[transition-state theory on HSE06-D3(BJ)//r²SCAN+rVV10] amorphous Si3N4 with 4.3 NH2 and 4.3 NH per nm², hexanethiol adsorbed, 1.16 nm² cell, gas at 10 Pa (remark: not checked against measurements; one patch of a glass that a learned potential made; the slab has a lower form): log10 of the equilibrium fractional coverage by the intact molecule at 250 °C, ignoring reactions = -4.7
[transition-state theory on rev-vdW-DF2//r²SCAN+rVV10] TiN (100), bare, trimethoxy(phenyl)silane adsorbed, cell footprint 1.16 nm², gas pressure set to 10 Pa (remark: not checked against measurements; crowded by its periodic images): log10 of the equilibrium fractional coverage by the intact molecule at 250 °C, ignoring reactions = -0.1
[transition-state theory on r²SCAN+rVV10] clean (0001) surface of ruthenium, (1-ethyl-1,4-cyclohexadiene)(ethylbenzene)ruthenium adsorbed on a full inhibitor layer of pyridine (bound by pyridine → pyridine*; 2.5 per nm²), less one molecule per cell,, cell footprint 1.57 nm², gas pressure set to 10 Pa (remark: not checked against measurements; with estimated vibrations): log10 of the equilibrium fractional coverage by the intact molecule at 250 °C, ignoring reactions = 0.0
[transition-state theory on rev-vdW-DF2//r²SCAN+rVV10] bare W(110), pentakis(dimethylamido)tantalum adsorbed on a full inhibitor layer of acetic acid (bound by AcOH → C2H3O2* + ½ H2; 7.4 per nm²), 1.48 nm² cell, gas at 10 Pa (remark: not checked against measurements; with estimated vibrations): log10 of the equilibrium fractional coverage by the intact molecule at 250 °C, ignoring reactions = -11.5
[transition-state theory on optB88-vdW//r²SCAN+rVV10] amorphous SiO2 surface with an OH density of 4.1 nm⁻², H2O adsorbed on a full inhibitor layer of methanesulfonic acid (bound by MeSO3H + OH* → CH3SO3* + H2O; 3.4 per nm²), cell footprint 1.45 nm², gas pressure set to 10 Pa (remark: r2SCAN+rVV10 missed its lab check on layers' densities and losses; one patch of a glass that a learned potential made; the slab has a lower form): log10 of the equilibrium fractional coverage by the intact molecule at 250 °C, ignoring reactions = -5.6
[transition-state theory on optB88-vdW//r²SCAN+rVV10] amorphous HfO2 with 6.7 OH per nm², (tert-butyl)phosphine adsorbed, 1.19 nm² cell, gas at 10 Pa (remark: not checked against measurements; one patch of a glass that a learned potential made): log10 of the equilibrium fractional coverage by the intact molecule at 250 °C, ignoring reactions = -3.3
[transition-state theory on r²SCAN+rVV10] hydroxylated monoclinic ZrO2(-111), with 4.5 bridging OH per nm², tricarbonyl(trimethylenemethane)ruthenium adsorbed on a full inhibitor layer of butylphosphonic acid (bound by BuPO3H2 + OH* → PC4H10O3* + H2O; 4.5 per nm²), less one molecule per cell,, 1.33 nm² cell, gas at 10 Pa (remark: not checked against measurements; the reference layer relaxed to a lower form; with estimated vibrations): log10 of the equilibrium fractional coverage by the intact molecule at 250 °C, ignoring reactions = -8.8
[transition-state theory on optB88-vdW//r²SCAN+rVV10] clean (111) surface of copper, Co(CO)3(NO) adsorbed, cell footprint 0.88 nm², gas pressure set to 10 Pa (remark: not checked against measurements): log10 of the equilibrium fractional coverage by the intact molecule at 250 °C, ignoring reactions = -9.2
[transition-state theory on rev-vdW-DF2//r²SCAN+rVV10] clean (110) surface of molybdenum, Mo(C6H6)2 adsorbed on a full inhibitor layer of butanethiol (bound by BuSH → C4H9S* + ½ H2; 5.9 per nm²), cell footprint 1.54 nm², gas pressure set to 10 Pa (remark: not checked against measurements; a structure isn't fully relaxed; with estimated vibrations): log10 of the equilibrium fractional coverage by the intact molecule at 250 °C, ignoring reactions = -10.9
[transition-state theory on r²SCAN+rVV10] amorphous Al2O3 with 7.2 OH per nm², MoO2Cl2 adsorbed on a full inhibitor layer of pivalic acid (bound by tBuCOOH + OH* → C5H9O2* + H2O; 3.6 per nm²), less one molecule per cell,, 1.11 nm² cell, gas at 10 Pa (remark: not checked against measurements; one patch of a glass that a learned potential made; the slab has a lower form; with estimated vibrations): log10 of the equilibrium fractional coverage by the intact molecule at 400 °C, ignoring reactions = -5.3
[transition-state theory on r²SCAN+rVV10] amorphous MoO3 slab with a surface OH density of 4.1 per nm², modeling the native oxide on molybdenum, 3-hexyne adsorbed, cell footprint 1.46 nm², gas pressure set to 10 Pa (remark: not checked against measurements; one patch of a glass that a learned potential made): log10 of the equilibrium fractional coverage by the intact molecule at 250 °C, ignoring reactions = -7.8
[transition-state theory on ωB97M-V//r²SCAN+rVV10] amorphous TiO2 surface with an OH density of 4.1 nm⁻², H2O adsorbed on a full inhibitor layer of butanethiol (bound by BuSH + OH* → C4H9S* + H2O; 2.7 per nm²), cell footprint 1.46 nm², gas pressure set to 10 Pa (remark: r2SCAN+rVV10 missed its lab check on layers' densities and losses; one patch of a glass that a learned potential made): log10 of the equilibrium fractional coverage by the intact molecule at 250 °C, ignoring reactions = -4.3